CdO2Sn (P4mm), under an applied pressure of 4.5 GPa by r2SCAN+rVV10 -> computed lowest direct band-gap energy E_dir 1.212 eV
Ga8Te3Se3S2 (P3m1) by PBE+D3(BJ) -> computed lowest direct band-gap energy E_dir 0.274 eV
wurtzite MgO (P63mc), on the lattice of ZnO by PBEsol -> computed lowest direct band-gap energy E_dir 3.618 eV [measured: unstrained MgO (NaCl type, Fm-3m): band gap 8.0 eV]
brookite O2Ti, +3% biaxial strain parallel to (100) by GFN1-xTB (tight binding) -> computed lowest direct band-gap energy E_dir 2.138 eV [measured: unstrained O2Ti (brookite, Pbca): band gap 3.23 eV]
BGaNP (P3m1) by GW (G0W0 from PBE) -> computed lowest direct band-gap energy E_dir 1.412 eV
ordered AlAs0.75Sb0.25 (Cm) by PBEsol -> computed lowest direct band-gap energy E_dir 1.027 eV
HfSSe, ultrathin sheet by HSEsol -> computed lowest direct band-gap energy E_dir 2.314 eV
MgSSeSn (Pmm2), in the PbMgSSe lattice by r²SCAN -> computed lowest direct band-gap energy E_dir 1.503 eV
SiCO4 (P4/nbm) by PBEsol -> computed lowest direct band-gap energy E_dir 1.165 eV
Mg2SSe6Si, ultrathin sheet, ε_biax = +1.5% in plane by HSE06 (remark: doubtful: the cells may differ in a second way, such as a distortion that only some of them made, so their differences needn't come from the stated change) -> computed lowest direct band-gap energy E_dir 1.967 eV
Cu2O (Pn-3m), shear strain of +6.75% between the [001] and [110] directions by PW91 -> computed lowest direct band-gap energy E_dir 0.433 eV [measured: unstrained Cu2O (cuprite, Pn-3m): band gap 2.1 eV]
GaS, ultrathin sheet by PW91 -> computed lowest direct band-gap energy E_dir 2.427 eV
ordered Mg0.25Cd0.5Zn0.25Te (I-4), +1% biaxial strain parallel to (001) by TASK -> computed lowest direct band-gap energy E_dir 2.429 eV
O3W (P4/nmm) by PBEsol -> computed lowest direct band-gap energy E_dir 0.503 eV [measured: O3W (P21/c): smallest direct gap 3.5 eV (direct optical gap, photoelectrochemical)]
Al2As3Ga (I-4m2), +1% biaxial strain parallel to (001) by PBE -> computed lowest direct band-gap energy E_dir 0.962 eV
BP, sheet by HSE06 -> computed lowest direct band-gap energy E_dir 1.366 eV
TlInClBr (P4mm) by PBE -> computed lowest direct band-gap energy E_dir 1.243 eV
PtS2 (P63mc) by rev-vdW-DF2 -> computed lowest direct band-gap energy E_dir 0.979 eV
ScN (F-43m), on the lattice of InN by BLYP -> computed lowest direct band-gap energy E_dir 2.423 eV [measured: unstrained ScN (rock-salt, Fm-3m): smallest direct gap 2.1 eV]
C6Si5Sn (Cm), -3.6% biaxial (001) strain at constant perpendicular cell length by GFN1-xTB (tight binding) -> computed lowest direct band-gap energy E_dir 2.865 eV
CSi (Amm2), +1% biaxial strain parallel to (001) by PBE -> computed lowest direct band-gap energy E_dir 0.401 eV [measured: unstrained CSi (3C, F-43m): smallest direct gap 5.8 eV (X5v-X1c critical point transition, assigned with band calculation, reflectivity)]
zhangpeishanite (BaClF) by WC -> computed lowest direct band-gap energy E_dir 5.308 eV
Cd3PbSe2Te2 (Pm), -1.6% biaxial strain parallel to (010) by LDA -> computed lowest direct band-gap energy E_dir 0.868 eV
SSb6Te8, ultrathin sheet by HSE03 -> computed lowest direct band-gap energy E_dir 1.085 eV